First-principles data

| Compound | Space group | Functional | Remark | Formation energy [eV per atom] | experiment |
|---|---|---|---|---|---|
| Ag2Te2S | C2/m | N12 | - | 0.1 | - |
| AuGaTeSe | I212121 | optB88-vdW | - | -0.2 | - |
| BaRhNiGa2 | I-4m2 | PET-OMat-S (machine-learned potential) | - | -0.5 | - |
| InCu2Sb | Pmmm | OFR2 | - | 0.2 | - |
| Co2SnSi2 | P-3m1 | DFT-PBEsol | - | -0.3 | - |
| Ba5Bi2OS | P4/mmm | MACE-MPA-0 (machine-learned potential) | - | -1.5 | - |
| CdGa4Bi4Se | R3m | BEEF-vdW | - | -0.1 | - |
| iron sesquioxide | R-3c | vdW-DF2 | - | -1.5 | formation enthalpy = -824 kJ/mol (trigonal) |
| Ag2CdZrSe2Te2 | Fmm2 | DFT-r2SCAN | - | -0.6 | - |
| NbSb2 | Immm | PET-MAD-S 1.6 (machine-learned potential) | doubtful: it relaxed to a cell whose proportions differ from the given one's by over 8% | 0.4 | - |
| Mg2ZrLi | P4/mmm | DFT-HSE06 | doubtful: it includes the strain energy of another functional's geometry | 0.0 | - |
| LaHf2Ni | P4/mmm | r2SCAN+rVV10 | - | 0.0 | - |
| Hf5In | P4/mmm | PET-MAD-S 1.6 (machine-learned potential) | - | 0.0 | - |
| LaPdTe | P-6m2 | AM05+SOC | - | -1.2 | - |
| NaLi2Fe3O6 | C2/m | DFT-r2SCAN | - | -1.8 | - |
| Ba2N2Cl | C2/c | SG4 | doubtful: it includes the strain energy of another functional's geometry | -1.3 | - |
| Tl2PtF6 | Fm-3m | rev-vdW-DF2 | doubtful: it includes the strain energy of another functional's geometry | -1.7 | - |
| BaRhGeSi2 | I4mm | DFT-HSE06 | - | -0.6 | - |
| Ca5As5P3 | Cm | optPBE-vdW | - | -0.9 | - |
| ferrosoferric oxide | Fd-3m | DFT-r2SCAN | doubtful | -1.5 | formation enthalpy = -1118.4 kJ/mol (magnetite, 298.15 K) |
| Cr2In | I4/mmm | DFT (LDA) | - | 0.2 | - |
| ordered PbS0.8Se0.2 | I4/mmm | TM | doubtful: it includes the strain energy of another functional's geometry | -0.6 | - |
| Hf2WIn | P4/mmm | SCAN+rVV10 | - | -0.2 | - |
| KAgO2 | Cmcm | DFT-r2SCAN | - | -0.8 | - |